Simulation summary

formula, case, theory, remark, result
amorphous Si52N56H16 (a model of Si-rich SiN:H at 13 at.% H concentration), "reaction Si-N + HBr → Si-Br + H-N of one molecule with one Si-N bond, at one 1.78 Å bond picked for a low transition state, with the attacked Si bonded to 3 N and 1 Si, and the leaving N to 3 Si at angles of 103° and 113° to the bond, at the transition state", r²SCAN+rVV10, the glass is a bond-switching model; the attacked bond doesn't fully break, imaginary wavenumber ν̃‡ with the spectator glass atoms fixed 477 cm⁻¹; Si–N distance for the scissile bond (attacked to departing atom) 1.83 Å; distance from the molecule-derived Br to the attacked Si site 3.39 Å; separation of the migrating hydrogen from the molecule-derived bromine 1.61 Å; distance between the leaving N and the transferred H 1.47 Å
amorphous TiO2, "reaction Ti-O + H2S → Ti-SH + H-O of one molecule with one Ti-O bond, at one 1.96 Å bond picked as typical, with the attacked Ti bonded to 6 O, and the leaving O to 3 Ti at angles of 99° and 102° to the bond, at the transition state", r²SCAN+rVV10, a learned potential made the glass; other bonds change too; the attacked bond doesn't fully break, imaginary wavenumber ν̃‡ with the spectator glass atoms fixed 435 cm⁻¹; Ti–O distance for the scissile bond (attacked to departing atom) 2.07 Å; distance from the molecule-derived S to the attacked Ti site 2.66 Å; separation of the migrating hydrogen from the molecule-derived sulfur 1.46 Å; distance between the leaving O and the transferred H 1.33 Å
GeSe2 (amorphous), "reaction Ge-Se + HCl → Ge-Cl + H-Se of one molecule with one Ge-Se bond, transition state for one 2.44 Å Ge–Se bond chosen for a low TS energy, attacked Ge bonded to 2 Se, leaving Se bonded to 2 Ge with a bond angle of 94°", r²SCAN+rVV10, a learned potential made the glass; the attacked bond doesn't fully break, imaginary wavenumber ν̃‡ with the spectator glass atoms fixed 273 cm⁻¹; Ge–Se distance for the scissile bond (attacked to departing atom) 2.58 Å; distance from the molecule-derived Cl to the attacked Ge site 2.59 Å; separation of the migrating hydrogen from the molecule-derived chlorine 1.56 Å; distance between the leaving Se and the transferred H 1.73 Å